DFT results

AlHO₂, neutral oxygen monovacancy (4-fold site) in a sheet, 32-atom cell by r²SCAN+D4 (remark: doubtful) => electron affinity 0.73 eV
tetragonal bismuthyl iodide, nanosheet, 2 layers by PBE+D3(BJ) => electron affinity 4.71 eV
Cd₃Mg₂Te₆Zn (#21), antimony dopant on a tellurium site (next to 2 Cd, 1 Mg and 1 Zn), 16.7% Sb by DFT-PBE => calculated widest gap near the Fermi level 0.957 eV, calculated gap between filled and empty levels 0.000 eV
Pb2CGe (P63mc) by DFT-PBE => density of states within about 0.2 eV of the Fermi level 0.406 states/eV per atom
indium monophosphide (InP), (110)-oriented surface, 16.8 Å film by HSE06@PBE => electron affinity 4.09 eV; vs measured: electron affinity 4.38 eV (single crystal, (110) face, photoelectric threshold minus gap)
C₂N₃Nb₅ (#8), hafnium dopant on a niobium site (site 3 of 5), 1 in 15 by DFT-r2SCAN => substitution energy 0.17 eV
CaCdO₄Zn₂ (#38) by BLYP+D3 => hole mass (harmonic mean over directions) 0.715 m_e, shear modulus (Hill average) 15.18 GPa, Young's modulus (Hill average) 43.29 GPa, highest zone-centre vibration of the computed cell 560.9 cm⁻¹, Poisson's ratio (Hill average) 0.426, longitudinal speed of sound in a polycrystal 5.012 km/s
PtSeTe (#156), (112̄0)-oriented surface, 7.8 Å film by PET-OMat-S (machine-learned potential) => surface energy 0.79 J/m²
ordered WS₁.₅Te₀.₅ (#160), vanadium dopant on a tungsten site (next to 3 S and 3 Te), 1 in 8 by PBE+D3(BJ) (remark: doubtful) => net spin moment of the cell 0.120 μB, largest spin moment on one atom 0.064 μB
Al₂Ga₃N₆Sc (#8), carbon dopant on a nitrogen site (next to 2 Ga and 2 Sc), 5.56% C by DFT-r2SCAN => net spin moment of the cell 0.999 μB, largest spin moment on one atom 0.390 μB
Cr₃Fe₄ (#12) by DFT-PBEsol => magnetic moment 1.12 μB per atom
ordered Si₀.₂₅Ge₀.₇₅ (#115) by GFN1-xTB (tight binding) => shear modulus (Hill average) 35.83 GPa, Young's modulus (Hill average) 92.28 GPa, energy of mixing from Si and Ge in the Fd-3m structure -34.92 meV/atom, Poisson's ratio (Hill average) 0.288, longitudinal speed of sound in a polycrystal 5.284 km/s, transverse speed of sound in a polycrystal 2.885 km/s
MoSTe₃W (#8) by PBE+D3(BJ) => lattice constant a 13.60 Å, lattice constant b 3.412 Å, lattice constant c 5.899 Å, density 8.503 g/cm³, mean distance to the nearest neighbour 2.562 Å, β of the conventional cell 97.45 °
zinc-blende mercury(II) selenide, (110)-oriented surface, 8.7 Å film by DFT-r2SCAN => calculated smallest direct gap 0.830 eV; vs measured: bulk HgSe (F-43m): band gap 0.0 eV (zero-gap material)
inverse perovskite Ba₃OPb by DFT-r2SCAN => formation energy -1.56 eV per atom
HfZrH4 (Imma), Ta substituting for Zr (site 2 of 2), 1 in 4 by r²SCAN+rVV10 => density of states within about 0.4 eV of the Fermi level 0.245 states/eV per atom